A 2D sheet of SnWS4 (Pmmn) (3-layer stack) was studied in HISS, where its calculated E_gap equals 0.00 eV.
AlTe (aluminum monotelluride) (C2/m) was studied in r²SCAN+D3(BJ), where its a equals 18.00 Å, its unit-cell edge length b equals 4.092 Å, its c equals 10.71 Å, its density equals 4.078 g cm⁻³, its mean nearest-neighbour distance equals 2.603 Å and its lattice parameter β (conventional cell) equals 106.7 degrees.
Within MS1, MoSc2Si2(100) (P4/mbm) (thickness t = 6.7 Å) (remark: doubtful: it includes the strain energy of another functional's geometry) is found to have a γ_surf of 2.29 J m⁻².
Within r2SCAN meta-GGA, Sn5GeSi2C4 (P1) is found to have a mean Sn NN distance of 2.280 Å.
Within r²SCAN+SOC, Pb substituting for As in LiRaAgAs2 (I-4m2) (1 in 10) is found to have an electronic DOS in a window of about ±0.4 eV centered on the Fermi energy of 0.178 states/eV per atom.
Within PET-OMat-S (machine-learned potential), Al4Ag2Cu3 (Imm2) is found to have a shear modulus (VRH average) of 28.42 GPa, a modulus of elasticity (Hill average) of 78.06 GPa, a maximum zone-centre vibrational frequency of the computational cell of 289.9 cm^-1, a mixing energy relative to Cu5Al4 and Ag5Al4 in the I4/mmm structure of 42.21 meV atom⁻¹, a Hill-averaged Poisson ratio of 0.373 and a polycrystalline longitudinal elastic wave velocity vl of 4.673 km/s.
Within HSE06 hybrid DFT, the (010) surface of InGa2Al2Sb5 (Cm) (4.4 Å film) is found to have a γ_surf of 0.44 J m⁻².
Within HISS, the (001) surface of Nb2Sn3 (Cmce) (14.2 Å film) is found to have a calculated E_gap of 0.00 eV.